Density: calculated and measured

Bi2SnTe4 (R-3m)
- calculated, r²SCAN: 7.09 g/cm³
- calculated, HSE: 7.22 g/cm³
- calculated, GGA-PBE: 7.06 g/cm³
- calculated, rev-vdW-DF2: 7.32 g/cm³
- calculated, HSE06+D3: 7.78 g/cm³
- calculated, r²SCAN+rVV10: 7.29 g/cm³
- calculated, vdW-DF3-opt2: 7.36 g/cm³
- calculated, HSEsol: 7.59 g/cm³
- lab: 7.49 g/cm³ (trigonal, calculated from lattice parameters)

Rb2MoO4 (Pnma)
- calculated, GGA-PBEsol: 3.84 g/cm³
- calculated, r²SCAN: 3.84 g/cm³
- calculated, r²SCAN+U: 3.83 g/cm³
- calculated, HSE: 3.63 g/cm³
- calculated, r²SCAN+rVV10: 3.99 g/cm³
- lab: 3.831 g/cm³ (II, orthorhombic, Pmcn setting, X-ray powder diffraction)

bonattite (CuSO4·3H2O)
- calculated, r²SCAN+U: 2.69 g/cm³
- calculated, r²SCAN+U+rVV10: 2.75 g/cm³
- calculated, r²SCAN: 2.69 g/cm³
- calculated, r²SCAN+rVV10: 2.75 g/cm³
- lab: 2.68 g/cm³ (bonattite, calculated from unit cell, X-ray)

CsFeS2 (Immm)
- calculated, r²SCAN+rVV10: 3.71 g/cm³
- calculated, GGA-PBE: 3.52 g/cm³
- calculated, r²SCAN: 3.54 g/cm³
- lab: 3.64 g/cm³ (X-ray density, X-ray diffraction)

OsAsTe (P21/c)
- calculated, r²SCAN: 10.83 g/cm³
- lab: 10.99 g/cm³ (arsenopyrite type, 298 K, X-ray density)

stringhamite (CaCuSiO4·H2O)
- calculated, r²SCAN: 3.38 g/cm³
- calculated, r²SCAN+U: 3.38 g/cm³
- lab: 3.359 g/cm³ (stringhamite, calculated from unit cell, X-ray)

Pr3Si2 (P4/mbm)
- calculated, r²SCAN: 5.84 g/cm³
- lab: 6.044 g/cm³ (X-ray)

Na2Sn(OH)6 (R-3)
- calculated, r²SCAN: 3.1 g/cm³
- calculated, r²SCAN+rVV10: 3.19 g/cm³
- calculated, PBE+D3(BJ): 3.081 g/cm³
- lab: 3.06 g/cm³
- lab: 3.03 g/cm³ (given as specific gravity)
- lab: 3 g/cm³ (hexagonal, single crystal)